Calculated properties

Formula & System & Functional & Remark & Result \\
\hline
perovskite-phase CaTiO$_{3}$ with 2 lanthanum substituted for calcium and 1 calcium vacancy for every 8 formula units & lowest arrangement found, stress-free, space group Pmm2, pseudocubic axes a ≤ b ≤ c & PBEsol on r2SCAN+rVV10 geometries & not checked against measurements & mean Born effective charge of La along a 3.85 e; mean Born effective charge of La along b 3.98 e; mean Born effective charge of La along c 4.45 e; mean Born effective charge of Ca along a 2.52 e; mean Born effective charge of Ca along b 2.56 e; mean Born effective charge of Ca along c 2.54 e \\
perovskite LaLuO3 & (001) film at -3% biaxial strain, space group P21/m, pseudocubic axes a ≤ b & PBEsol on r2SCAN+rVV10 geometries & not checked against measurements & mean Born effective charge of La along a 4.27 e; mean Born effective charge of La along b 3.85 e; mean Born effective charge of La along c 4.35 e; mean Born effective charge of Lu along a 3.92 e; mean Born effective charge of Lu along b 3.81 e; mean Born effective charge of Lu along c 3.81 e \\
LaAlO$_{3}$ perovskite & film orientation: (110), biaxial strain: 0%, SG: R-3c, axes: pseudocubic, a ≤ b & PBEsol on r2SCAN+rVV10 geometries & not checked against measurements; its symmetry isn't settled & mean Born effective charge of La along a 4.44 e; mean Born effective charge of La along b 4.44 e; mean Born effective charge of La along c 4.45 e; mean Born effective charge of Al along a 2.91 e; mean Born effective charge of Al along b 2.91 e; mean Born effective charge of Al along c 2.91 e \\
Ruddlesden-Popper Sr$_{2}$TiO$_{4}$ with 2 Sr replaced by La and 2 Ti replaced by Al per 4 formula units & lowest arrangement found, stress-free, space group Pmma, the ideal Ruddlesden-Popper cell's axes a ≤ b & PBEsol on r2SCAN+rVV10 geometries & not checked against measurements & mean Born effective charge of La along a 3.90 e; mean Born effective charge of La along b 3.90 e; mean Born effective charge of La along c 4.11 e; mean Born effective charge of Sr along a 2.41 e; mean Born effective charge of Sr along b 2.41 e; mean Born effective charge of Sr along c 2.73 e \\